Q: What does r2SCAN+rVV10 give for Sr2Au2SbP in No. 187?
A: The small-sphere absorption in water over the 400–700 nm range is 12 μm²/μm³ and the small-sphere absorption in water over the 700–1350 nm range is 2.2 μm²/μm³.